DFT results

[RPBE//rev-vdW-DF2] reaction HI* → H* + I* on Ru(0001) precovered with 2.5 acac per nm², 1.59 nm² cell, acac: acetylacetonate (remark: not checked against measurements; an adsorbed state may be short-lived; only a state on top of the layer, and a chemisorbed one may have been missed): ΔE_rxn (species adsorbed separately) = -2.21 eV
[rev-vdW-DF2//r2SCAN+rVV10] clean Ge(001)-(2×1) apart from the reaction site, reaction SiH2CH3* → SiH2* + CH3* (decomposition of an adsorbed fragment; the group's CH3 moves to a surface Ge atom that is two bonds from its site, and its Si atom bonds to a surface Ge atom that is two bonds from its site) at the two atoms of one dimer (Ge-SiH2CH3 and Ge-H), cell cross-section 2.56 nm² parallel to the surface (remark: not checked against measurements; the reference surface relaxed to a lower form): ΔE_rxn, product at the best site found = 0.12 eV
[r2SCAN+rVV10//rev-vdW-DF2] reaction Al(CH3CH(CH2)CH3)(iPr-amd)* → Al(iPr-amd)* + CH3CH(CH2)CH3* on Al-terminated Ni2Al3(10-11), iPr-amd: N,N'-diisopropylacetamidinate (remark: this method puts whole depositions too far uphill): ΔE_rxn (species adsorbed separately) = 0.39 eV
[optB88-vdW//rev-vdW-DF2] SiH2Cl2(ads) → SiH2Cl(ads) + Cl(ads) on Si-terminated CoSi2(111), iPr-amd-precovered at 1.3 nm⁻², 1.49 nm² cell, iPr-amd: N,N'-diisopropylacetamidinate (remark: not checked against measurements): ΔE_rxn (species adsorbed separately) = -0.77 eV
[r2SCAN+rVV10//rev-vdW-DF2] SiH3CH3* → CH3* + SiH3* step on a mixed Co/Si-terminated CoSi(100) slab carrying 4.3 co-adsorbed PF3 per nm², 1.17 nm² of surface per periodic cell (remark: not checked against measurements; the slab's lower magnetic state isn't used): ΔE_rxn (species adsorbed separately) = -0.13 eV
[rev-vdW-DF2] step OH* → H* + O* on the Si-terminated Mo3Si(110) surface with a Si precoverage of 17.7 nm⁻², 1.35 nm² of surface per periodic cell (remark: not checked against measurements; the surface itself rearranges; the layer rearranges into a lower form than its reference; the search may have missed a lower arrangement of the layer): ΔE_rxn (species adsorbed separately) = -0.75 eV
[r2SCAN+rVV10//rev-vdW-DF2] the reaction NH3* → NH2* + H* on Mo(321) precovered with 1.2 PhEt per nm², 1.67 nm² cell, PhEt: ethylbenzene (remark: not checked against measurements): ΔE_rxn (species adsorbed separately) = -1.64 eV
[RPBE//r2SCAN+rVV10] a-Si3N4 slab carrying 4.3 F and 4.3 NH per nm² of surface, etch step (*N)2(*NH)SiF + HF(g) + H2O(g) → (*N)(*NH)SiF2 + *NH + H2O(g) (HF breaking the Si-N back bond (to *N), with H2O as the proton's relay), attack on the 1.80 Å bond of the Si with pre-reaction bonds to F (1.59 Å) and N (1.69, 1.80, 1.84 Å), in a cell of 1.16 nm² (remark: not checked against measurements; its edge-sharing tetrahedra may be unusually reactive; one patch of a glass that a learned potential made; one site of one small amorphous model; the surface is metastable, as it has a lower form): reaction energy from separated reactants to adsorbed products = 0.10 eV
[rev-vdW-DF2 on r2SCAN+rVV10 geometries] amorphous phase of CaMgSi2O6, reaction Mg-O + NH3 → Mg-NH2 + H-O of one molecule with one Mg-O bond, typical Mg–O bond of 1.96 Å, with 4 O around the attacked Mg and 1 Si, 1 Mg and 1 Ca on the leaving O, at angles of 104° and 127° to the bond (remark: the same calculation in r2SCAN+rVV10 missed its lab check on reaction energies; a learned potential made the glass; other bonds change too; the search is unsure in glasses with a metal; the attacked bond doesn't fully break): ΔE_rxn (vs. free molecule + empty glass, negative = favourable) = 1.59 eV
[RPBE//r2SCAN+rVV10] otherwise H-passivated Ge(111) surface, reaction Cl* + H* → HCl(g) (recombinative desorption) at two neighbouring top atoms (Ge-Cl and Sn-H), cell cross-section 1.25 nm² parallel to the surface (remark: not checked against measurements): ΔE to the non-interacting products (reaction energy) = 1.21 eV
[rev-vdW-DF2] the reaction cyclo[C(O)CH2CH2CHCHCH2CH2CH]* → cyclo[C(O)CH2CH2CCHCH2CH2CH]* + H* on Pt(111) (remark: not checked against measurements): ΔE_rxn (species adsorbed separately) = -0.03 eV
[rev-vdW-DF2] H atom transfer from adsorbed CH2CHCH to the Al-terminated NiAl(100) surface, leaving CHCHCH* (remark: not checked against measurements): ΔE_rxn (species adsorbed separately) = -0.62 eV
[rev-vdW-DF2] CH2CHCH2* → CH2CHCH* + H* over Ni-terminated δ-Ni2Si(100) (axes b < a < c) in the presence of 11.5 Si per nm², 1.05 nm² of surface per periodic cell (remark: not checked against measurements; the surface itself rearranges; the layer rearranges into a higher form than its reference, and a lower one may exist): ΔE_rxn (species adsorbed separately) = 0.26 eV
[rev-vdW-DF2] the reaction C2* → 2 C* on Mo/Si-terminated tetragonal MoSi2(110) (remark: not checked against measurements): ΔE_rxn (species adsorbed separately) = -0.29 eV
[rev-vdW-DF2] Cl transfer from adsorbed CpZrCl3 to adsorbed AlCl3, giving CpZrCl2* + AlCl4*, on Al-terminated D0₂₃ ZrAl3(110) (remark: this method puts whole depositions too far uphill): ΔE_rxn (species adsorbed separately) = -0.08 eV
[rev-vdW-DF2//r2SCAN+rVV10] diamond(100)-(2×1) with H on both atoms of every dimer, one each, etch step F2(g) → 2 F (near the surface, with no covalent bond to it), with none of the surface's bonds parted, where those two aren't free atoms, but lie 1.9 Å apart as the molecule's anion (the first reaction of F2 near the C-C dimer bond of (*C)2(*CH)CH), simulation cell with a 1.01 nm² cross-section parallel to the surface (remark: not checked against measurements; the gas has taken charge in one state, which semilocal DFT tends to put too low): reaction energy from the separated reactants to the product = -0.44 eV
[optB88-vdW//rev-vdW-DF2] elementary step RuH(PF3)* → RuH* + PF3* on RuAl(110) with mixed Al/Ru termination (remark: this method puts whole depositions too far uphill; a ligand is bound by another atom than usual): ΔE_rxn (species adsorbed separately) = 0.09 eV
[r2SCAN+rVV10] amorphous La2Si2O7, reaction La-O + HBr → La-Br + H-O of one molecule with one La-O bond, mean over 3 typical bonds (remark: this method missed its lab check on reaction energies; a learned potential made the glass; the search is unsure in glasses with a metal; at some sites the attacked bond doesn't fully break; at some sites it includes a lasting rearrangement of the glass): ΔE_rxn (vs. free molecule + empty glass, negative = favourable) = 0.23 eV
[HSE06-D3(BJ)//r2SCAN+rVV10] bare α-Al2O3(0001), reaction SiH2(NHtBu)2 → SiH2(NHtBu)* + NHtBu* (dissociative adsorption), calculated in a cell of 1.37 square nanometers (remark: not checked against measurements; other bonds change too): reaction energy relative to the separated reactants = -3.76 eV
[rev-vdW-DF2] reaction Ir(MeCp)(cod)* → Ir(cyclo[CCH2CH2CHCHCH2CH2CH])(MeCp)* + H* on Ir(111) precovered with 3.7 N per nm², 1.61 nm² cell, cod: 1,5-cyclooctadiene (remark: this method puts whole depositions too far uphill; an adsorbate's ring lies on the surface, and has nearly left its metal): ΔE_rxn (species adsorbed separately) = -1.86 eV
[RPBE//rev-vdW-DF2] surface reaction of adsorbed ScBr3 with adsorbed H, giving adsorbed ScBr2 and HBr, on the mixed Sc/Si-terminated (010) face of ScSi with axes ordered c < a < b (remark: this method puts whole depositions too far uphill): ΔE_rxn (species adsorbed separately) = 2.99 eV
[r2SCAN+rVV10] bare GaP (110) surface, reaction Zn(CH3)2(g) → ZnCH3* + CH3* (dissociative adsorption; ZnCH3 goes to the P atom and CH3 to the Ga atom) at two bonded surface atoms (bare Ga and bare P), calculated in a cell of 1.25 square nanometers (remark: not checked against measurements): reaction energy from separated reactants to product at the most stable site found = -1.57 eV
[r2SCAN+rVV10] otherwise clean GaAs(110), reaction H* + H* → H2(g) (recombinative desorption) at two bonded surface atoms (Ga-H and P-H), 1.35 nm² cell (remark: not checked against measurements): ΔE to the non-interacting products (reaction energy) = 0.51 eV, ΔE_r to the adsorbed product state, prior to desorption = 0.42 eV, energy needed to release the adsorbed product into the gas phase = 0.08 eV
[rev-vdW-DF2] reaction AlH2(iPr-amd)* → AlH(iPr-amd)* + H* on Al/Cu-terminated θ-CuAl2(101), iPr-amd: N,N'-diisopropylacetamidinate (remark: this method puts whole depositions too far uphill): ΔE_rxn (species adsorbed separately) = -0.33 eV
[r2SCAN on r2SCAN+rVV10 geometries] amorphous phase of InGaZnO4, reaction In-O + H2 → In-H + H-O of one molecule with one In-O bond, one representative bond (d = 2.18 Å), attacked In with 5 O neighbours, leaving O with 1 Ga, 1 Zn and 1 In neighbours at 114° and 126° to the bond (remark: the same calculation in r2SCAN+rVV10 missed its lab check on reaction energies; a learned potential made the glass; other bonds change too; the search is unsure in glasses with a metal; reducing the cations instead may be far more favourable): ΔE_rxn (vs. free molecule + empty glass, negative = favourable) = 1.29 eV
[r2SCAN on r2SCAN+rVV10 geometries] carbon-doped oxide (SiCOH) with one CH3 per Si (amorphous Si22C22O33H66 model), reaction Si-O + CH3OH → Si-OCH3 + H-O of one molecule with one Si-O bond, one representative site, d(Si–O) = 1.62 Å, ∠Si–O–Si = 132°, attacked Si bound to 3 O + 1 C, leaving O to 2 Si (remark: the same calculation in r2SCAN+rVV10 missed its lab check on reaction energies; the glass is a bond-switching model): ΔE_rxn (vs. free molecule + empty glass, negative = favourable) = 0.58 eV
[optB88-vdW//rev-vdW-DF2] reaction RhCl(CO)* → RhCl* + CO* on Si-terminated MnP-type RhSi(011) (axes b < a < c) precovered with 3.8 Cl per nm², 1.58 nm² of surface per periodic cell (remark: this method puts whole depositions too far uphill): ΔE_rxn (species adsorbed separately) = 0.32 eV
[RPBE//rev-vdW-DF2] fragmentation Ta(CH3OH)(CH3O)2N(a) → Ta(CH3O)2N(a) + CH3OH(a) on (10-11)-oriented ε-TaN with nitrogen termination (remark: this method puts whole depositions too far uphill): ΔE_rxn (species adsorbed separately) = -0.74 eV
[RPBE//rev-vdW-DF2] the reaction CH3CH(CH3)NCHCH3* → CH3CH(CH3)NCCH3* + H* on Ni/Si-terminated NiSi(010) (axes b < a < c) (remark: not checked against measurements): ΔE_rxn (species adsorbed separately) = -0.01 eV
[RPBE//rev-vdW-DF2] reaction Zr(N(CH3)2)3(Cp)* → Zr(CH3NCH2)(N(CH3)2)2(Cp)* + H* on Si-terminated ZrSi2(021) (axes c < a < b) (remark: this method puts whole depositions too far uphill): ΔE_rxn (species adsorbed separately) = -0.14 eV
[r2SCAN on r2SCAN+rVV10 geometries] amorphous Si36F8O68 representing fluorosilicate glass (SiOF) with 7 at.% F, reaction Si-O + H2S → Si-SH + H-O of one molecule with one Si-O bond, one site picked for a low-lying product, d(Si–O) = 1.63 Å, ∠Si–O–Si = 128°, attacked Si bound to 4 O, leaving O to 2 Si (remark: the same calculation in r2SCAN+rVV10 missed its lab check on reaction energies; the glass is a bond-switching model): ΔE_rxn (vs. free molecule + empty glass, negative = favourable) = 0.39 eV
[rev-vdW-DF2] surface reaction Hf(NH2)I3_ads → Hf(NH)I3_ads + H_ads on HfN(100), Hf/N termination (remark: this method puts whole depositions too far uphill): ΔE_rxn (species adsorbed separately) = -0.27 eV